Computed values

Q: What does DFT (PBEsol) give for Ta2ZrC3 in #129?
A: The formation energy per atom is -0.77 eV atom⁻¹.

Task: estimate the rev-vdW-DF2 result for SrHg2Sn2 in #139.
Answer: formation energy per atom -0.28 eV atom⁻¹

Q: What does PBEsol+D3(BJ) give for Sr2H2BrI in #99?
A: The C13 is 29.73 GPa, the C33 is 44.26 GPa, the C44 is 29.27 GPa, the polycrystalline Poisson's ratio ν (Hill average) is 0.244, the longitudinal acoustic velocity (polycrystalline average) is 3.849 km/s and the aggregate shear-wave velocity VS is 2.240 km/s.

Q: What does DFT (PBEsol) give for Hf4MoPd in #123 (remark: without LO-TO splitting)?
A: The highest optical phonon frequency at Γ is 170 cm-1.